{"compound": "Cd4S2SeTe", "space_group": "P-4m2", "method": "mTASK", "effective mass of electrons [m₀]": 0.18}
{"compound": "GeSi9", "space_group": "I-4", "method": "DFT-PBEsol", "remark": "doubtful", "effective mass of electrons [m₀]": 0.26}
{"compound": "BeAg2SnSe4", "space_group": "I-4", "method": "DFT-PBEsol", "effective mass of electrons [m₀]": 0.06}
{"compound": "Cs2AuBr", "space_group": "Fm-3m", "method": "PBEsol+SOC", "effective mass of electrons [m₀]": 0.39}
{"compound": "RbTlBa2Br6", "space_group": "R3", "method": "LAK", "effective mass of electrons [m₀]": 1.14}
{"compound": "Rb3Sc3Te4Se2", "space_group": "C2/m", "method": "DFT-PBEsol", "remark": "doubtful", "effective mass of electrons [m₀]": 0.62}
{"compound": "Na2PbOTe", "space_group": "P4/mmm", "method": "DFT-r2SCAN", "effective mass of electrons [m₀]": 0.12}
{"compound": "RbCN", "space_group": "Pmmn", "method": "DFT-HSE06", "remark": "doubtful", "effective mass of electrons [m₀]": 1.15}
{"compound": "CsKPdICl3", "space_group": "Pm", "method": "HISS", "effective mass of electrons [m₀]": 0.92}
{"compound": "WMoSe2S2", "space_group": "P1", "method": "HSE06+D3(BJ)", "effective mass of electrons [m₀]": 0.49}
{"compound": "Pb3SnTe4", "space_group": "R-3m", "method": "optB88-vdW", "remark": "doubtful", "effective mass of electrons [m₀]": 0.13}
{"compound": "ScGaO3", "space_group": "Pcca", "method": "DFT-PBEsol", "effective mass of electrons [m₀]": 0.45}